{"formula": "Si₂CN₄(100) slab", "sg": "Aea2", "case": "8.3 Å film", "xc": "DFT (PBE)", "γ_surf [J/m^2]": 1.2}
{"formula": "Cd2SSe", "sg": "R3m", "case": "(11-20) surface, 8.4 Å film", "xc": "PET-OMat-S (machine-learned potential)", "γ_surf [J/m^2]": 0.3}
{"formula": "FeSi-type RuSi(001) slab", "sg": "P2₁3", "case": "7.0 Å film", "xc": "WC", "remark": "doubtful: it includes the strain energy of another functional's geometry", "γ_surf [J/m^2]": 2.4}
{"formula": "Ga₂AsBi(112̄0) slab", "sg": "R3m", "case": "6.4 Å film", "xc": "DFT (PBEsol)", "γ_surf [J/m^2]": 0.5}
{"formula": "SrCaSn(010) slab", "sg": "Pnma", "case": "10.3 Å film", "xc": "DFT (PBEsol)", "γ_surf [J/m^2]": 0.7}
{"formula": "VZn₃(111) slab", "sg": "Pm3̄m", "case": "6.5 Å film", "xc": "AM05", "γ_surf [J/m^2]": 2.4}
{"formula": "ordered ZnS₀.₆Se₀.₄(112̄0) slab", "sg": "R3m", "case": "7.9 Å film", "xc": "PET-OMat-S (machine-learned potential)", "γ_surf [J/m^2]": 0.3}
{"formula": "NaCl-type BaTe(110) slab", "case": "22.6 Å film", "xc": "r2SCAN meta-GGA", "remark": "doubtful: it includes the strain energy of another functional's geometry", "γ_surf [J/m^2]": 0.6}
{"formula": "W₂Mo₅(001) slab", "sg": "C2/m", "case": "5.2 Å film", "xc": "EAM (force field)", "γ_surf [J/m^2]": 2.8}
{"formula": "Mg3ZnO4", "sg": "R-3m", "case": "(11-20) surface, 6.0 Å film", "xc": "r²SCAN+D4", "remark": "doubtful: it includes the strain energy of another functional's geometry", "γ_surf [J/m^2]": 2.3}
{"formula": "ordered Mg₀.₂₅Cd₀.₅Zn₀.₂₅S(112̄0) slab", "sg": "P3m1", "case": "4.0 Å film", "xc": "MACE-MPA-0 (machine-learned potential)", "γ_surf [J/m^2]": 0.3}
{"formula": "SrCl₂(010) slab", "sg": "Pnnm", "case": "16.6 Å film", "xc": "r²SCAN+D3(BJ)", "remark": "doubtful: it includes the strain energy of another functional's geometry", "γ_surf [J/m^2]": 0.4}